Calculated properties

Task: estimate the r2SCAN meta-GGA result for ML SnTe (structure type: SnS) (at +4% strain along the zigzag axis with the other axis held, relaxed from a polar start) (remark: not checked against measurements).
Answer: valence band edge referenced to the upper vacuum level -4.667 eV and E_CBM − E_vac (top side) -3.514 eV

Q: What does HSE06 hybrid DFT give for a complex of the O vacancy and the Ga vacancy in monoclinic indium gallium zinc oxide InGaZnO4 in P2/m (with its cations ordered, in its lowest form at each charge) (remark: not checked against measurements)?
A: The acceptor ionization energy (0/-) is 1.15 eV, the pressure coefficient of ε(0/-1) − EV is -4 meV/GPa and the shift per unit pressure of the (0/-1) trap depth measured from the conduction band edge, EC − ET is 27 meV/GPa.

Task: estimate the LDA on r2SCAN+rVV10 geometries result for a free-standing (100)-oriented anatase TiO2 film (I41/amd, 8 cation layers thick) (at +2% biaxial strain, bare) (remark: not checked against measurements).
Answer: surface energy per unit area (mean of both faces, relative to the equally strained crystal) 0.9 J m-2 and magnitude of the vacuum-level offset between the two faces 0.00 eV

Q: What does LDA on r2SCAN+rVV10 geometries give for a T-phase (P42/nmc) ZrO2 (101) film with 5 layers of metal ions and vacuum on both sides (indexed on a 3.6 × 3.6 × 5.2 Å cell, with 4 H2O taken up on each face per 45 Å² cell) (remark: not checked against measurements)?
A: The energy measured from the monoclinic (P21/c) bulk and a reservoir of free H2O at 0 K is -129.9 meV per cation and the ΔE_bulk of the parent phase relative to the m-phase (P21/c) is 54.7 meV per cation.